Simulation summary

r2SCAN run on zircon ScVO4(110) surface, 9.6-Å-thick slab finished: surface energy = 0.9 J/m²
r2SCAN run on LiNb2O4 in Pnnm, neutral vacant Nb site, supercell of 28 atoms finished: density of states within about 0.4 eV of the Fermi level = 0.340 states/eV per atom
HSE06 run on Zr2V3Al in R-3m, neutral vanadium-on-Al antisite, supercell of 24 atoms finished: density of states within about 0.4 eV of the Fermi level = 1.013 states/eV per atom
r2SCAN run on Ga4Al2P5As in P3m1 finished: lattice constant a = 3.871 Å, lattice constant c = 19.15 Å
PBEsol+DMFT run on CoNi in P-6m2, substitutional Au on the Ni site, 12.5% Au doping finished: largest lasting moment of a d shell in the paramagnet = 1.026 μB, largest instantaneous moment of a d shell = 1.677 μB
PBEsol run on TiCoAl in P6_3/mmc finished: volume = 13 Å³ per atom
v2-sregTM run on CrP in P-6m2 finished: density of states within about 0.4 eV of the Fermi level = 0.567 states/eV per atom
r²SCAN+SOC run on Y2Pd2In(100) surface in P4/mbm, 15.3-Å-thick slab finished: work function = 3.2 eV
PBEsol run on Mo2Ru3Si3Ge2 in P2/m, neutral vacant Ru site (next to 2 Ge, 2 Mo, 4 Ru and 6 Si), supercell of 30 atoms finished: density of states within about 0.4 eV of the Fermi level = 0.601 states/eV per atom
GAM run on Pb2Cd2S3Te in Cm, (010) surface, 10.2 Å film (remark: doubtful: the cells may differ in a second way, such as a distortion that only some of them made, so their differences needn't come from the stated change) finished: computed band gap = 1.1 eV
LDA run on NaAlI4(100) surface in I-4, 17.8-Å-thick slab finished: electron affinity = 3.1 eV
r2SCAN run on AlIn3Ga6P10 in P1 finished: formation energy = -0.5 eV per atom